1. SrAg$_{2}$Zn [R-3m]: PBEsol incompressibility 47 GPa
2. ordered PbSe$_{0.75}$Te$_{0.25}$ [Cmmm], neutral Se vacancy (VSe) (site 2 of 2), 32-atom host supercell: r²SCAN average nearest-neighbor outward relaxation at the defect site -0.048 Å, greatest distance moved by any host atom 0.185 Å
3. TaNb$_{2}$WC$_{3}$ [R3m], neutral antisite W on the Ta sublattice (WTa), 28-atom host supercell: MS1 electronic DOS in a window of about ±0.4 eV centered on the Fermi energy 0.413 states/eV per atom
4. ordered Ga$_{0.75}$Al$_{0.25}$As$_{0.5}$Sb$_{0.5}$ [Cm]: r2SCAN+SOC (remark: doubtful: it includes the strain energy of another functional's geometry) ΔH$_{f}$ -0.32 eV atom⁻¹
5. Ru2CuAl3 [P4/nmm]: PBEsol electronic DOS in a window of about ±0.4 eV centered on the Fermi energy 0.345 states/eV per atom
6. (11-20) ordered Sn$_{0.5}$Ge$_{0.5}$Se$_{0.5}$Te$_{0.5}$ surface [R3m], thickness t = 10.5 Å: LDA (remark: doubtful: it includes the strain energy of another functional's geometry) surface energy γ 0.47 J/m²
7. Pt$_{4}$CuSe$_{8}$ [R-3m], P-on-Se substitution (PSe) (3-fold site), 1 out of 16: r2SCAN+SOC (remark: doubtful: it includes the strain energy of another functional's geometry) substitution energy E$_{sub}$ 0.63 eV
8. (11-20) Cd$_{2}$HgSSe$_{2}$ surface [P3m1], thickness t = 8.5 Å: PBEsol ionization potential (IP) 5.64 eV
9. SnZrO$_{3}$ [R-3], two-dimensional crystal, 1 ML: r²SCAN hole effective mass m$_{h}$* harmonically averaged over directions 1.610 m_e
10. BaBiO$_{3}$ [P-1], Sb-on-Bi substitution (SbBi) (site 2 of 2), 1 out of 6: LDA electronic DOS in a window of about ±0.4 eV centered on the Fermi energy 0.041 states/eV per atom
11. (11-20) ordered Hf$_{0.5}$Ti$_{0.5}$NiSi surface [R3m], thickness t = 7.9 Å: HSE06 EA 3.72 eV
12. (0 1 0) YSc$_{4}$Hf surface [Amm2], thickness t = 9.8 Å: WC work function Φ 3.10 eV
13. ordered Ga$_{0.375}$Al$_{0.625}$As$_{0.5}$Sb$_{0.5}$ [R3m], Si-on-Sb substitution (SiSb) (site 4 of 4), 1 out of 12: HSE06 (remark: doubtful) net spin magnetic moment per cell 0.000 μ_B, highest spin magnetic moment among all atomic sites 0.046 μ_B
14. CoZnSnO4 [Imma], neutral Sn-on-Co antisite, 28-atom cell: r2SCAN+rVV10 (remark: doubtful: the moment doesn't fit the electron count, so bands are partly filled on this k-mesh) calculated highest occupied to lowest unoccupied eigenvalue gap 0.000 eV
15. Ag$_{3}$ZnIn$_{8}$, film, in (111) orientation,, thickness ≈ 11 Å, Sn substituted for the outermost In: r²SCAN work function Φ 4.36 eV
16. BaCu2Al [R-3m], (10-10) surface, 6.2 Å film: LDA (remark: doubtful: it includes the strain energy of another functional's geometry) surface energy γ 1.36 J/m²
17. TiSnS$_{3}$Se, neutral Sn vacancy (VSn) in a sheet, 36 atoms per supercell, pure elements as reference: optB88-vdW (remark: doubtful: it includes the strain energy of another functional's geometry) formation enthalpy 1.84 eV
18. ordered ZnS$_{0.5}$Se$_{0.5}$ [Pmc2$_{1}$], Cu-on-Zn substitution (CuZn) (site 3 of 4), 1 out of 16: HSE06 (remark: doubtful: it includes the strain energy of another functional's geometry) substitution energy E$_{sub}$ 2.02 eV
19. (0 1 0) MgCdZnTe$_{3}$ surface [Imm2], thickness t = 11.2 Å: PBEsol surface energy γ 0.32 J/m²
20. monoclinic Pt$_{3}$Si: r2SCAN+SOC (remark: doubtful: it includes the strain energy of another functional's geometry) ΔH$_{f}$ -0.49 eV atom⁻¹ [experimental value: Pt3Si (phase not stated): formation enthalpy -211 kJ/mol (298 K)]
21. (1 0 0) LaAgCu surface [C2/m], thickness t = 8.1 Å: r2SCAN+SOC calculated band-gap energy 0.00 eV
22. Ti2RhC [R-3m], N substituting for C, 1 in 7: PBEsol substitution energy E$_{sub}$ -2.23 eV
23. AgCu$_{3}$ [R-3m], Li-on-Ag substitution (LiAg), with 25% lithium: r2SCAN+SOC electronic DOS in a window of about ±0.4 eV centered on the Fermi energy 0.283 states/eV per atom
24. MgLa$_{2}$Sn$_{9}$ [P4/mmm], neutral La vacancy (VLa), 24-atom host supercell: r2SCAN+SOC electronic DOS in a window of about ±0.4 eV centered on the Fermi energy 0.476 states/eV per atom